First-principles data

Nb2NiGe2 (space group C2/m), (100) surface, 8.6 Å film by HSE12s -> workfunction 4.31 eV
I6Mg2Sr (space group C2/m) by rev-vdW-DF2 -> reciprocal of the direction-averaged inverse hole effective mass 0.746 m_e
LiPSr (space group P63/mmc), neutral V(P) defect, 24-atom cell by DFT (LDA) (remark: doubtful) -> total spin moment per cell 0.002 μ_B, largest on-site spin moment 0.000 μ_B
SrMgZnGe2 (space group I-4m2), (100) surface, 10.9 Å film by DFT-HSE06 -> workfunction 3.52 eV
Cr2ScTe4 (001) surface (space group C2/m), 18.4 Å film by PBEsol+DMFT -> maximum long-time d-shell magnetic moment in the paramagnetic phase 4.294 μ_B, maximum equal-time d-shell moment 4.383 μ_B
Al3Ga2InP5Sb (space group R3) by DFT-HSE06 (remark: doubtful: it includes the strain energy of another functional's geometry) -> alloy formation enthalpy from the R3 parent compounds InGa2Al3Sb6 and InGa2Al3P6 33.23 meV per atom
Hf2NbO8Sc (space group I-4), neutral V(O) defect (3-fold site), 24-atom cell, from the pure elements by MACE-MPA-0 (machine-learned potential) -> formation enthalpy 4.79 eV
Al8LaSc3 (space group P3m1), neutral La(Sc) defect (next to 12 Al, 3 La and 1 Sc), 36-atom cell by DFT-PBEsol -> mean density of states in a window of roughly ±0.4 eV centred on E_F 0.573 states/eV per atom